Computed values

* vanadium(IV) selenide (space group P6$_3$/mmc): r2SCAN+rVV10 DOS at E$_F$ 0.22 per eV per atom
* CaHf$_2$Ni$_9$ (space group R-3m): r2SCAN DOS at E$_F$ 0.78 per eV per atom
* Y$_4$CoIn$_3$ (space group P4/mmm): r2SCAN DOS at E$_F$ 0.36 per eV per atom
* Na$_2$In$_2$As$_3$ (space group C2/m): r2SCAN+rVV10 DOS at E$_F$ 0.13 per eV per atom
* MgIn5 (space group C2/m): r2SCAN DOS at E$_F$ 0.38 per eV per atom
* Ag$_{13}$Au$_2$ (space group P-1): r2SCAN DOS at E$_F$ 0.25 per eV per atom
* Sc$_6$AgTe$_2$ (space group P-62m): r2SCAN DOS at E$_F$ 0.90 per eV per atom
* V$_3$PdPt$_4$ (space group Pmmm): r2SCAN DOS at E$_F$ 0.69 per eV per atom
* CaZr$_2$Zn$_9$ (space group R-3m): r2SCAN DOS at E$_F$ 0.44 per eV per atom
* Au$_5$Bi$_2$ (space group C2/m): r2SCAN DOS at E$_F$ 0.33 per eV per atom
* LaFeZr$_2$N$_4$ (space group Cmcm): r2SCAN DOS at E$_F$ 0.41 per eV per atom
* gold(I) phosphide (space group Pmmn): r2SCAN DOS at E$_F$ 0.25 per eV per atom
* perovskite LiNiH$_3$: r2SCAN DOS at E$_F$ 0.14 per eV per atom
* MgRh$_4$Zn$_2$Si (space group P4/mmm): r2SCAN DOS at E$_F$ 0.27 per eV per atom
* Y$_2$ZnSe (space group R-3m): r2SCAN DOS at E$_F$ 0.51 per eV per atom
* La2Rh4IrB4 (space group Fmmm): r2SCAN DOS at E$_F$ 0.34 per eV per atom
* YCu2Te3 (space group C2/m): r2SCAN+rVV10 DOS at E$_F$ 0.42 per eV per atom
* Ir2Zn2B (space group Cmcm): r2SCAN DOS at E$_F$ 0.24 per eV per atom
* LaAu$_2$Al (space group R-3m): r2SCAN DOS at E$_F$ 0.70 per eV per atom
* K$_2$Cd$_2$PuTe$_4$ (space group C2/m): r2SCAN+rVV10 DOS at E$_F$ 0.29 per eV per atom
* YRuGeSi (space group P2$_1$/m): r2SCAN DOS at E$_F$ 0.33 per eV per atom
* Sn$_2$PO$_4$ (space group C2): r2SCAN+rVV10 DOS at E$_F$ 0.067 per eV per atom
* Zr$_3$Ir$_2$PdAl$_3$ (space group P-62m): r2SCAN DOS at E$_F$ 0.41 per eV per atom
* Sr$_2$Ag$_6$Ga$_3$ (space group R-3c): r2SCAN DOS at E$_F$ 0.27 per eV per atom
* UHfS$_4$ (space group Imma): r2SCAN+rVV10 DOS at E$_F$ 0.20 per eV per atom
* Sr$_3$Mg$_2$Sn$_4$ (space group C2/m): r2SCAN DOS at E$_F$ 0.21 per eV per atom
* HfZn$_{11}$Al (space group C2/m): r2SCAN DOS at E$_F$ 0.22 per eV per atom
* BaYBr4 (space group C2/c): r2SCAN+rVV10 DOS at E$_F$ 0.070 per eV per atom
* ScCo2 (space group P63/mmc): r2SCAN DOS at E$_F$ 0.83 per eV per atom
* Hf$_2$Ti$_3$Zn$_3$ (space group Pmmm): r2SCAN DOS at E$_F$ 0.61 per eV per atom
* NbWMo2B4 (space group Amm2): r2SCAN DOS at E$_F$ 0.37 per eV per atom
* Ba4YRe2O12 (space group R-3m): r2SCAN DOS at E$_F$ 0.28 per eV per atom